{"formula": "Ni2 Si1 Ta1", "sg": "P6₃/mmc", "case": "(10-12)-oriented surface, treated as non-magnetic", "xc": "GGA-PBEsol", "vacuum work function [eV]": 4.5}
{"formula": "Ge3 Lu4", "sg": "I-43d", "xc": "r²SCAN", "shear elastic modulus [GPa]": 52, "elastic modulus [GPa]": 129}
{"formula": "Cd1 Hf1 O8 Rb4 Y2", "sg": "C2/m", "xc": "r2SCAN+rVV10", "B0 [GPa]": 94}
{"formula": "Co1 Si4", "sg": "P3₁21", "xc": "r²SCAN", "magnetic moment [μ_B/atom]": 0.0}
{"formula": "Rh2PtSn", "sg": "R-3m", "xc": "r²SCAN", "magnetic moment [μ_B/atom]": 0.0}
{"formula": "Co7 Ge2", "sg": "P2₁/m", "case": "(103)-oriented surface", "xc": "r²SCAN", "surface energy γ [J/m2]": 1.6}
{"formula": "Ge2 Ni3 Sn1", "sg": "P6/mmm", "xc": "r²SCAN", "B0 [GPa]": 143}
{"formula": "ordered Mg₀.₅Cd₀.₅S", "sg": "P-4m2", "xc": "r²SCAN", "heat of formation [eV atom⁻¹]": -1.2}
{"formula": "K3 Po2 Sc3 Se4", "sg": "C2/m", "xc": "r²SCAN", "calculated density [g cm⁻³]": 4.69, "E_compound − E_competing phases [meV per atom]": 32, "cohesive energy per atom [eV atom⁻¹]": 4.05}
{"formula": "MgSiP₂ (magnesium silicon phosphide)", "sg": "P4₁2₁2", "xc": "r²SCAN", "lowest E_f (antisite pair) [eV]": 1.53}
{"formula": "Cd18 Cl1 Rb1 Se35 Zn17", "sg": "Pm", "xc": "HSEsol", "cell volume per atom [Å3/atom]": 25}
{"formula": "B6 Ba2 Mg1 O12", "sg": "R-3", "case": "(01-15)-oriented surface", "xc": "r²SCAN", "ionization potential (semilocal DFT) [eV]": 6.83, "CBM depth below vacuum (semi-local functional) [eV]": 0.73}